| crystal | space group | system | method | remark | result |
|---|---|---|---|---|---|
| Cu$_{2}$Se (copper(I) selenide) | Cmcm, No. 63 | - | r²SCAN | - | electronic DOS in a window of about ±0.2 eV centered on the Fermi energy 0.038 states/eV per atom; modulus of rigidity (Hill average) 20.24 GPa; VRH-averaged elastic modulus E 53.30 GPa; VRH Poisson's ratio 0.317; polycrystalline longitudinal elastic wave velocity v$_{l}$ 3.434 km/s; transverse acoustic velocity v$_{T}$ in polycrystalline form 1.779 km/s |
| Nb3GeO6 | P6322 | +1.6% biaxial strain in the (0001) plane, other dimensions held | MS2 | - | electronic DOS in a window of about ±0.4 eV centered on the Fermi energy 0.426 states/eV per atom |
| Au$_{6}$CdBi | Pmm2, No. 25 | - | PBEsol+D3(BJ) | doubtful: it includes the strain energy of another functional's geometry | heat of formation -0.07 eV per atom |
| ordered CuGa$_{2}$S$_{3}$I$_{0.5}$Br$_{0.5}$ | P1, No. 1 | at 3 GPa | r²SCAN | - | volume 20.9 Å3/atom |
| Ga$_{3}$AsSb$_{2}$ | Cm, No. 8 | - | HSEsol | - | electronic DOS in a window of about ±0.2 eV centered on the Fermi energy 0.318 states/eV per atom |
| Ga$_{3}$AlN$_{3}$P | R3m, No. 160 | -1% biaxial strain in the (0001) plane | evGW@r²SCAN | - | calculated lowest direct bandgap 1.094 eV |
| Pb | I4/mmm | - | HSE | - | electronic DOS in a window of about ±0.2 eV centered on the Fermi energy 0.477 states/eV per atom; mean magnitude of the group velocity on the Fermi surface 15.80 10⁵ m/s |
| ordered Si$_{0.5}$Ge$_{0.5}$ | R3m, No. 160 | - | PET-OMat-S (machine-learned potential) | - | heat of formation 0.02 eV per atom |
| 3R-tantalum disulfide | - | -1% biaxial strain in the (0001) plane | LDA | - | electronic DOS in a window of about ±0.2 eV centered on the Fermi energy 0.743 states/eV per atom; mean magnitude of the group velocity on the Fermi surface 2.866 10⁵ m/s; energy relative to the unstrained structure 3.197 meV per atom; ⟨σ$_{∥}$⟩ (tension positive) -2.959 GPa |
| NaFeAlH6 | P312 | +0.75% biaxial strain in the (0001) plane | TASK | doubtful | directional harmonic mean hole mass ⟨1/m$_{h}$*⟩⁻¹ 7.042 m0 |
| FePt$_{3}$Ni$_{8}$ | P2/m, No. 10 | - | EAM (force field) | - | modulus of rigidity (Hill average) 65.97 GPa; VRH-averaged elastic modulus E 178.7 GPa; VRH Poisson's ratio 0.355; polycrystalline longitudinal elastic wave velocity v$_{l}$ 4.681 km/s; transverse acoustic velocity v$_{T}$ in polycrystalline form 2.220 km/s; θ$_{D}$ from elastic constants 329.6 K |
| CuHg$_{2}$InS$_{4}$ | Cm, No. 8 | -2.4% biaxial strain in the (100) plane | PET-OMat-S+D3(BJ) (machine-learned potential) | - | volume 22.6 Å3/atom |
| Heusler Co2MnGa | Fm-3m | - | MACE-MPA-0 (machine-learned potential) | - | volume 11.8 Å3/atom |
| Cd2SiTe4 | I-42m | on the lattice of Hg2SiTe4 | GGA-PBEsol | - | modulus of rigidity (Hill average) 12.20 GPa; VRH-averaged elastic modulus E 31.72 GPa; C11 41.56 GPa; C12 13.87 GPa; C13 23.33 GPa |
| HfNiGa | P-62m | - | r²SCAN | - | calculated band-gap energy 0.00 eV |
| CO$_{2}$ (carbon dioxide) | R$\bar{3}$m, No. 166 | - | DD-r²SCANH | - | calculated lowest direct bandgap 12.82 eV |
| Mn$_{4}$OsGe | Cmmm, No. 65 | - | HSE | - | magnetic moment per atom 2.88 Bohr magnetons per atom |
| Zr$_{2}$InN MAX phase | - | +1.6% biaxial strain in the (0001) plane | r²SCAN | doubtful | energy relative to the unstrained structure 6.527 meV per atom |
| MnNiV$_{2}$O$_{7}$ | C2, No. 5 | -4.5% uniaxial strain along [001] | r²SCAN | not the ground state | calculated band-gap energy 1.04 eV |
| C$_{7}$H$_{5}$P | Pc, No. 7 | - | optB88-vdW | doubtful: it includes the strain energy of another functional's geometry | heat of formation 0.20 eV per atom |
| BaSrLi2P2 | P-3m1 | - | LDA | - | heat of formation -1.07 eV per atom |
| YGaCu2O2Se2 | P4mm | - | GGA-PBEsol | - | heat of formation -1.33 eV per atom |
| SnPtSe$_{4}$ | Imma, No. 74 | - | GGA-PBEsol | - | volume 25.0 Å3/atom |
| ordered Ga$_{2}$CS$_{0.5}$Se$_{0.5}$ | I$\bar{4}$, No. 82 | - | r²SCAN | - | heat of formation -0.24 eV per atom |